Simulation summary

Q: What does HSE06 give for the (100) surface of LaRhNiSnSb (P4/nmm) (4.4 Å film) (remark: doubtful: it includes the strain energy of another functional's geometry)?
A: The surface energy is 1.02 J/m².

Q: What does PBEsol give for the (100) BaCdBiF surface (No. 129) (6.9 Å thick layer)?
A: The surface energy is 0.52 J/m².

Q: What does r²SCAN give for the (110) Ru5Pt4 surface (No. 139) (11.5 Å thick layer)?
A: The surface energy is 2.32 J/m².

Q: What does HISS give for the (100) Cu3Ge surface (No. 139) (14.7 Å thick layer) (remark: doubtful: it includes the strain energy of another functional's geometry)?
A: The surface energy is 1.26 J/m².